C₁₆H₁₁NO₂ (space group P1̄, no. 2) by r2SCAN+rVV10 -> electrons per atom (filled shells, N 2p) 3.6, band centre from the valence band top (filled shells, N 2p) -3.74 eV
La₁₂SnSi₆ (space group Im3̄, no. 204) by r²SCAN -> electrons per atom (filled shells, Sn 5p) 3.2, band centre from the Fermi level (filled shells, Sn 5p) -1.74 eV, electrons per atom (filled shells, Si 3p) 2.8, band centre from the Fermi level (filled shells, Si 3p) -2.33 eV
Ba₃Ge₄As₆ (space group P2₁/m, no. 11) by r2SCAN+rVV10 -> electrons per atom (filled shells, Ba 5p) 6.0, band centre from the valence band top (filled shells, Ba 5p) -13.68 eV, electrons per atom (filled shells, Ge 4s) 1.3, band centre from the valence band top (filled shells, Ge 4s) -9.26 eV, electrons per atom (filled shells, Ge 4p) 2.5, electrons per atom (filled shells, As 4s) 1.7
Cs₃Rb₂KI₆ (space group C2/m, no. 12) by r2SCAN+rVV10 -> electrons per atom (filled shells, I 5p) 5.8, band centre from the valence band top (filled shells, I 5p) -0.41 eV
Cs2CdCl3F (space group Immm) by r2SCAN+rVV10 -> electrons per atom (filled shells, Cs 5p) 6.0, band centre from the valence band top (filled shells, Cs 5p) -5.80 eV, electrons per atom (filled shells, Cd 4d) 10, band centre from the valence band top (filled shells, Cd 4d) -5.96 eV, electrons per atom (filled shells, Cl 3p) 5.7, band centre from the valence band top (filled shells, Cl 3p) -0.87 eV
Li₂In₂SiS₆ (space group Cc, no. 9) by r²SCAN -> electrons per atom (filled shells, In 5s) 0.9, band centre from the valence band top (filled shells, In 5s) -5.70 eV, electrons per atom (filled shells, In 5p) 1.5, electrons per atom (filled shells, Si 3p) 2.2, electrons per atom (filled shells, S 3p) 4.8, band centre from the valence band top (filled shells, S 3p) -1.85 eV
FePd₁₂Al₃ (space group P4/mmm, no. 123) by r²SCAN -> electrons per atom (filled shells, Fe 3d) 6.3, band centre from the Fermi level (filled shells, Fe 3d) -4.00 eV, electrons per atom (filled shells, Pd 4d) 9.3, band centre from the Fermi level (filled shells, Pd 4d) -2.87 eV, electrons per atom (filled shells, Al 3p) 1.9, band centre from the Fermi level (filled shells, Al 3p) -3.91 eV
La₂Ru₃Ge (space group R3̄m, no. 166) by r²SCAN -> electrons per atom (filled shells, Ge 4s) 1.3, band centre from the Fermi level (filled shells, Ge 4s) -9.27 eV, electrons per atom (filled shells, Ge 4p) 2.7, band centre from the Fermi level (filled shells, Ge 4p) -3.37 eV
KCoZnH₆ (space group P312, no. 149) by r²SCAN -> electrons per atom (filled shells, H 1s) 1.4, band centre from the valence band top (filled shells, H 1s) -3.44 eV
Tl₂AuAsS₄ (space group P2₁/m, no. 11) by r2SCAN+rVV10 -> electrons per atom (filled shells, Tl 6s) 1.9, band centre from the valence band top (filled shells, Tl 6s) -3.94 eV, electrons per atom (filled shells, Tl 6p) 0.9, electrons per atom (filled shells, Au 5d) 9.5, band centre from the valence band top (filled shells, Au 5d) -3.20 eV, electrons per atom (filled shells, As 4s) 1.4
Ag₂AuAl (space group P4/nmm, no. 129) by r²SCAN -> electrons per atom (filled shells, Ag 4d) 9.8, band centre from the Fermi level (filled shells, Ag 4d) -5.04 eV, electrons per atom (filled shells, Au 5d) 9.6, band centre from the Fermi level (filled shells, Au 5d) -5.58 eV, electrons per atom (filled shells, Al 3p) 2.5, band centre from the Fermi level (filled shells, Al 3p) -4.62 eV
Nd5Bi3 (space group P63/mcm) by r2SCAN+rVV10 -> electrons per atom (filled shells, Nd 5d) 2.2, band centre from the Fermi level (filled shells, Nd 5d) -1.60 eV, electrons per atom (filled shells, Bi 6s) 1.6, band centre from the Fermi level (filled shells, Bi 6s) -11.09 eV, electrons per atom (filled shells, Bi 6p) 3.6, band centre from the Fermi level (filled shells, Bi 6p) -2.69 eV
Pb₃ZrTi₂O₉ (space group Cm, no. 8) by r²SCAN -> electrons per atom (filled shells, Pb 6s) 1.8, band centre from the valence band top (filled shells, Pb 6s) -5.63 eV, electrons per atom (filled shells, Pb 6p) 0.9, band centre from the valence band top (filled shells, Pb 6p) -3.37 eV, electrons per atom (filled shells, Zr 4d) 1.8, band centre from the valence band top (filled shells, Zr 4d) -3.64 eV
C₁₅H₁₉IN₂O₄S₂ (space group P1, no. 1) by r2SCAN+rVV10 -> electrons per atom (filled shells, C 2p) 2.8, band centre from the valence band top (filled shells, C 2p) -5.46 eV, electrons per atom (filled shells, H 1s) 0.6, band centre from the valence band top (filled shells, H 1s) -5.98 eV, electrons per atom (filled shells, O 2p) 4.6, band centre from the valence band top (filled shells, O 2p) -4.28 eV
Ba₂SnS₃F₂ (space group Pnma, no. 62) by r²SCAN -> electrons per atom (filled shells, S 3p) 4.9, band centre from the valence band top (filled shells, S 3p) -1.29 eV, electrons per atom (filled shells, F 2p) 5.8, band centre from the valence band top (filled shells, F 2p) -3.45 eV
AgCd₂GaSe₄ (space group I4̄2m, no. 121) by r2SCAN+rVV10 -> electrons per atom (filled shells, Ga 4p) 1.7, electrons per atom (filled shells, Se 4p) 4.9, band centre from the valence band top (filled shells, Se 4p) -2.53 eV